DFT results

Within r²SCAN, Zn3Ga4Al2 (P3m1) is found to have an avg. Bader vol. (Zn) of 15.8 Å³, an avg. Bader vol. (Ga) of 17.7 Å³ and an avg. Bader vol. (Al) of 15.5 Å³.